{"formula": "MoNbSi6Ta", "sg": "No. 3", "xc": "LDA (VWN)", "electronic DOS in a window of about ±0.2 eV centered on the Fermi energy [states/eV per atom]": 0.312}
{"formula": "BiIrTi6", "sg": "No. 200", "case": "biaxially strained by +1.5% in the (001) plane", "xc": "PBEsol", "electronic DOS in a window of about ±0.2 eV centered on the Fermi energy [states/eV per atom]": 1.120, "elastic strain energy [meV atom⁻¹]": 5.734, "average in-plane normal stress (+ tensile, − compressive) [GPa]": 3.555}
{"formula": "Ag5W", "sg": "No. 155", "xc": "PBEsol", "electronic DOS in a window of about ±0.2 eV centered on the Fermi energy [states/eV per atom]": 0.983, "VRH shear modulus G [GPa]": 42.73, "Young's modulus (Voigt–Reuss–Hill average) [GPa]": 117.2, "elastic tensor component C11 [GPa]": 238.2, "elastic tensor component C12 [GPa]": 129.3, "elastic tensor component C13 [GPa]": 101.2}
{"formula": "LaSb2Zn2Zr", "sg": "No. 164", "xc": "AM05", "remark": "doubtful: it relaxed to a cell whose proportions differ from the given one's by over 8%", "electronic DOS in a window of about ±0.2 eV centered on the Fermi energy [states/eV per atom]": 0.590}
{"formula": "Al3Pt2Sc", "sg": "No. 191", "xc": "LDA", "electronic DOS in a window of about ±0.2 eV centered on the Fermi energy [states/eV per atom]": 0.430}
{"formula": "W2V3C5", "sg": "P-6m2", "xc": "PBEsol", "electronic DOS in a window of about ±0.2 eV centered on the Fermi energy [states/eV per atom]": 0.700}
{"formula": "Au2CaIn", "sg": "No. 225", "xc": "HSE06", "electronic DOS in a window of about ±0.2 eV centered on the Fermi energy [states/eV per atom]": 0.317, "avg. Fermi velocity v_F [10⁵ m/s]": 11.95}
{"formula": "Al5Ta3", "sg": "No. 47", "xc": "PBEsol", "electronic DOS in a window of about ±0.2 eV centered on the Fermi energy [states/eV per atom]": 0.498, "VRH shear modulus G [GPa]": 77.75, "Young's modulus (Voigt–Reuss–Hill average) [GPa]": 198.8, "Hill-averaged Poisson ratio": 0.279, "longitudinal wave speed c_L in a polycrystal [km s⁻¹]": 5.367, "polycrystalline transverse sound velocity [km s⁻¹]": 2.973}
{"formula": "AuCoPdSn2", "sg": "No. 156", "xc": "PBEsol", "electronic DOS in a window of about ±0.2 eV centered on the Fermi energy [states/eV per atom]": 0.518, "VRH shear modulus G [GPa]": 35.30, "Young's modulus (Voigt–Reuss–Hill average) [GPa]": 97.40, "elastic tensor component C11 [GPa]": 184.3, "elastic tensor component C12 [GPa]": 122.4, "elastic tensor component C13 [GPa]": 92.35}
{"formula": "GeRh2Sb", "sg": "No. 26", "xc": "TPSS", "electronic DOS in a window of about ±0.2 eV centered on the Fermi energy [states/eV per atom]": 0.179}
{"formula": "Pd2Pt", "sg": "No. 139", "xc": "BEEF-vdW", "electronic DOS in a window of about ±0.2 eV centered on the Fermi energy [states/eV per atom]": 2.232, "avg. Fermi velocity v_F [10⁵ m/s]": 2.596}
{"formula": "Ge2NiRuSr", "sg": "No. 119", "case": "biaxially strained by +3% in the (001) plane, cell otherwise fixed", "xc": "rMS-RPBEl", "electronic DOS in a window of about ±0.2 eV centered on the Fermi energy [states/eV per atom]": 0.468, "elastic strain energy [meV atom⁻¹]": 19.91, "average in-plane normal stress (+ tensile, − compressive) [GPa]": 5.537}